Computed values

- melt-quenched amorphous Ta₀.₇₁Hf₀.₁₇Zr₀.₁₂O₂.₃₅: r2SCAN+rVV10 (remark: a learned potential made the glass; this method failed its lab check; its conductivities tend to be low) AF thermal conductivity at 600 K 0.853 W/(m K)
- a-Co₀.₆₃Ti₀.₁₄Ta₀.₁₂B₀.₁₁: r2SCAN (remark: a learned potential made the glass; this method failed its lab check) lattice thermal conductivity κ_L at room temperature 0.64 W/(m K)
- melt-quenched amorphous S₀.₃₉Ge₀.₃₇Sb₀.₂₄: r2SCAN+rVV10 (remark: a learned potential made the glass; its conductivities tend to be high) minimum thermal conductivity κ_min at room temperature from the Cahill model 0.41 W/(m K), high-temperature k_min from the Cahill model 0.42 W/(m K), longitudinal sound velocity v_l 3.11 km s⁻¹, transverse elastic wave velocity 1.75 km s⁻¹
- melt-quenched amorphous lanthanum-aluminum-oxygen (20 at.% La, 20 at.% Al and 60 at.% O), C at an interstitial site, site-averaged: HSE06 (remark: this method missed its lab check; a learned potential made the glass; only 3 of 6 sites gave a value; often inside a band) ε_vert(+2→+3) − E_VBM -0.61 eV, E_C − E_t, vertical transition +2 → +3 5.88 eV
- amorphous Si71H19O10 at 2.207 g/cm³: r2SCAN+rVV10 (remark: a learned potential made the glass; this method failed its lab check; its conductivities tend to be low) AF thermal conductivity at 600 K 0.651 W/(m K)
- melt-quenched amorphous silicon aluminum oxynitride (Si₀.₇₇Al₀.₂₃O₁.₆₆₇N₀.₁₄₅): r2SCAN (remark: a learned potential made the glass) formation energy per atom -2.743 eV per atom
- amorphous Hf39Al36Ti25 oxide: r2SCAN+rVV10 (remark: a learned potential made the glass) minimum thermal conductivity κ_min at room temperature from the Cahill model 1.1 W/(m K), high-temperature k_min from the Cahill model 1.3 W/(m K), longitudinal sound velocity v_l 5.74 km s⁻¹, transverse elastic wave velocity 3.07 km s⁻¹
- melt-quenched amorphous Zn₀.₅₄Mg₀.₂₇Al₀.₁₉O₁.₁: r2SCAN+rVV10 (remark: a learned potential made the glass) dielectric constant (electronic part) 3.47, ε(0) 11.0